LiSnNO (R3m) by GGA-PBEsol (remark: without LO-TO splitting) -> highest-frequency Γ mode without LO–TO splitting 648 cm⁻¹
Li<sub>4</sub>CuNF<sub>2</sub> (Immm) by GGA-PBEsol (remark: without LO-TO splitting) -> highest-frequency Γ mode without LO–TO splitting 944 cm⁻¹